First-principles data

formula & symmetry & method & theoretical band gap [eV] \\
\hline
USbSe4 & C2/m & r2SCAN+rVV10 & 0.5 \\